Computed values

HSE06 run on Ag2ZnGeTe4 (#82) finished: theoretical minimum direct energy gap = 0.86 eV, theoretical fundamental gap including spin–orbit effects = 0.64 eV
HSE06 run on Cu2CdSiSe3S (#31) finished: theoretical minimum direct energy gap = 1.88 eV, theoretical fundamental gap including spin–orbit effects = 1.85 eV
HSE06 run on Sr2GeO4 (strontium orthogermanate) (#139) finished: theoretical minimum direct energy gap = 5.00 eV, theoretical fundamental gap including spin–orbit effects = 4.59 eV
HSE06+D3 run on MgIn2Se2S2 (#166) finished: theoretical minimum direct energy gap = 2.25 eV, theoretical fundamental gap including spin–orbit effects = 2.19 eV, ρ_calc = 4.61 g/cm3, ΔE vs. competing phases = 13 meV/atom
HSE06 run on CaZrO3 (calcium zirconium oxide) (#148) finished: theoretical minimum direct energy gap = 6.56 eV
HSE06 run on Ag2CdGeTe4 (#82) finished: theoretical minimum direct energy gap = 0.79 eV, theoretical fundamental gap including spin–orbit effects = 0.54 eV
HSE06 run on La3AlTe6 (#36) finished: theoretical minimum direct energy gap = 1.92 eV, theoretical fundamental gap including spin–orbit effects = 1.63 eV
HSE06 run on ScCrTeO6 (#163) finished: theoretical minimum direct energy gap = 4.31 eV, ρ_calc = 5.31 g/cm3, ΔE vs. competing phases = 21 meV/atom
HSE06 run on ordered Mg0.5Hg0.25Zn0.25Se (#121) finished: theoretical minimum direct energy gap = 2.14 eV, theoretical fundamental gap including spin–orbit effects = 2.01 eV
HSE06 run on Ca2PtN2 (#12) finished: theoretical minimum direct energy gap = 2.27 eV, theoretical fundamental gap including spin–orbit effects = 1.67 eV
HSE06 run on ordered Ga0.25Al0.75Sb (#215) finished: theoretical minimum direct energy gap = 1.34 eV
r²SCANh run on fergusonite yttrium niobate finished: theoretical minimum direct energy gap = 5.20 eV, ρ_calc = 5.57 g/cm3, ΔE vs. competing phases = -115 meV/atom [lab value: optical gap 4.4 eV (luminescence excitation spectrum), density 5.52 g/cm³]
HSE06 run on Ba3SrNb2O9 (#194) finished: theoretical minimum direct energy gap = 4.97 eV
HSE06 run on AlSbI6 (C2/m) finished: theoretical minimum direct energy gap = 2.68 eV, theoretical fundamental gap including spin–orbit effects = 2.46 eV
HSE06 run on ordered BeSe0.5S0.5 (#115) finished: theoretical minimum direct energy gap = 3.63 eV, theoretical fundamental gap including spin–orbit effects = 3.29 eV
r²SCANh run on Zn2Ta2O7 (#12), non-spin-polarized finished: theoretical minimum direct energy gap = 4.90 eV, ρ_calc = 6.83 g/cm3